{"formula": "CoNi4Cu3", "sg": "P2/m", "case": "-1% biaxial strain in the (001) plane", "xc": "HSE06", "net magnetic moment [μB/atom]": 0.69}
{"formula": "BiPtSe", "sg": "Pmn2_1", "xc": "PBEsol", "bulk modulus [GPa]": 105}
{"formula": "CoRu4WTi2", "sg": "C2/m", "xc": "r2SCAN", "density [g/cm³]": 10.98, "mean distance to the nearest neighbour [Å]": 2.625, "lattice constant a [Å]": 6.821, "lattice constant b [Å]": 8.164, "lattice constant c [Å]": 5.251, "β of the conventional cell [°]": 129.8}
{"formula": "AlGa2Fe5", "sg": "I4/mmm", "case": "spins ferromagnetic", "xc": "rMS-RPBEl", "remark": "doubtful: it relaxed to a cell whose proportions differ from the given one's by over 8%", "formation energy [eV/atom]": -0.16}
{"formula": "Al8N2AsP3Sb2", "sg": "C2", "xc": "r2SCAN", "onset of strong absorption (10 per μm) [eV]": 2.288, "reflectance at 589 nm [%]": 33.70, "refractive index at 589 nm": 3.765, "extinction coefficient at 589 nm": 0.106, "refractive index at 193 nm": 1.748, "extinction coefficient at 193 nm": 2.472}
{"formula": "BaAg2Si", "sg": "R3m", "xc": "MACE-MPA-0 (machine-learned potential)", "elastic constant C44 [GPa]": 9.84, "Poisson's ratio (Hill average)": 0.362, "longitudinal speed of sound in a polycrystal [km/s]": 3.107, "transverse speed of sound in a polycrystal [km/s]": 1.443, "elastic Debye temperature [K]": 162.4}
{"formula": "CmCl3", "sg": "P6_3/m", "xc": "mTASK", "net magnetic moment [μB/atom]": 1.75}
{"formula": "lead oxalate", "sg": "C2/c", "xc": "r2SCAN+rVV10", "volume [Å³/atom]": 12.9}
{"formula": "C6H8O5", "sg": "P2/c", "case": "at 2 GPa", "xc": "HSE06+D3", "calculated band gap [eV]": 3.79}
{"formula": "Sc2TiPd", "sg": "P4/mmm", "xc": "PBEsol", "density of states within about 0.2 eV of the Fermi level [states/eV per atom]": 1.193, "mean Fermi velocity [10⁵ m/s]": 2.572, "shear modulus (Hill average) [GPa]": 43.91, "Young's modulus (Hill average) [GPa]": 114.5, "elastic constant C11 [GPa]": 155.7, "elastic constant C12 [GPa]": 66.45}
{"formula": "CuLiCe2O2S2", "sg": "P2_1/m", "xc": "SevenNet-l3i5 (machine-learned potential)", "formation energy [eV/atom]": -2.16}
{"formula": "γ-TaNO", "xc": "TASK", "remark": "doubtful", "hole mass (harmonic mean over directions) [m_e]": 1.177}
{"formula": "HgCu2GeS2Se2", "sg": "Fmm2", "xc": "SevenNet-0 (machine-learned potential)", "lowest optical phonon at the zone centre (negative if imaginary) [cm⁻¹]": 33.85}
{"formula": "Sn2In6Ba", "sg": "P4/mmm", "xc": "HSE06", "volume [Å³/atom]": 29.8}
{"formula": "In5Cu8Ni", "sg": "Amm2", "xc": "r2SCAN", "density [g/cm³]": 9.063, "mean distance to the nearest neighbour [Å]": 2.653, "lattice constant a [Å]": 3.676, "lattice constant b [Å]": 3.995, "lattice constant c [Å]": 28.47, "mean distance from the Cu site to its 12 nearest neighbours [Å]": 2.755}
{"formula": "Pt3Ru", "sg": "P4/nmm", "case": "at 2.5 GPa", "xc": "PBEsol", "density of states within about 0.2 eV of the Fermi level [states/eV per atom]": 1.270}
{"formula": "GaAuSc", "sg": "C2/m", "xc": "PBEsol", "density of states within about 0.2 eV of the Fermi level [states/eV per atom]": 0.499, "energy relative to the P-6m2 structure [meV/atom]": 22.07}
{"formula": "Cr2MoVN4", "sg": "P3m1", "case": "P3m1 order with 4% unlike pairs", "xc": "r2SCAN", "calculated band gap [eV]": 0.00}
{"formula": "Rh4SrP3", "sg": "P4/mmm", "xc": "HSE06", "density of states within about 0.2 eV of the Fermi level [states/eV per atom]": 0.235}
{"formula": "ScPt2Cd", "sg": "P4/mmm", "xc": "SCAN", "density of states within about 0.2 eV of the Fermi level [states/eV per atom]": 0.255, "mean Fermi velocity [10⁵ m/s]": 8.392}
{"formula": "CaSiF6", "sg": "R-3", "case": "+1% uniaxial strain along [0001]", "xc": "SevenNet-l3i5+D3(BJ) (machine-learned potential)", "energy relative to the unstrained cell [meV/atom]": 0.166, "uniaxial stress, positive in tension [GPa]": 0.399}
{"formula": "CdTl2SiS4", "sg": "I-42m", "xc": "MACE-MPA-0 (machine-learned potential)", "volume [Å³/atom]": 26.1}
{"formula": "In3BP3As", "sg": "Amm2", "xc": "mBJ", "hole mass (harmonic mean over directions) [m_e]": 0.188}
{"formula": "Bi2TeO6", "sg": "Cmce", "xc": "SG4", "volume [Å³/atom]": 13.4}